Calculated properties

Zn2SnO4 (P4122) with 3.12% of the Zn atoms replaced by Sb (7.7×10²⁰ cm⁻³), periodic neutral impurity centers of point group 2, first coordination shell of 4 O, pristine r2SCAN lattice vectors, non-SOC calculation | TASK on r2SCAN geometries (remark: not checked against measurements) | computed mean in-gap impurity-band position ⟨EIB⟩ − E_VBM: 1.06 eV | computed lower edge of the in-gap impurity band relative to the VBM: 0.88 eV | computed in-gap impurity band maximum above the valence band edge: 1.11 eV | degree of filling of the impurity band in the forbidden gap: 100 % | Sb contribution to the impurity band in the band gap: 28 % | contribution from the neighbours of Sb to the impurity band in the band gap: 49 %
In2O3:B (Ia-3, [B] = 9.5×10²⁰ cm⁻³, 3.12% of In sites), periodic neutral impurity centers of point group 1, first coordination shell of 6 O, pristine r2SCAN lattice vectors, non-SOC calculation | HSE06 on r2SCAN geometries (remark: not checked against measurements; another form is close in energy, and other methods may prefer it) | computed mean in-gap impurity-band position ⟨EIB⟩ − E_VBM: 0.18 eV | computed lower edge of the in-gap impurity band relative to the VBM: 0.11 eV | computed in-gap impurity band maximum above the valence band edge: 0.26 eV | degree of filling of the impurity band in the forbidden gap: 100 % | B contribution to the impurity band in the band gap: 0.0 % | contribution from the neighbours of B to the impurity band in the band gap: 52 %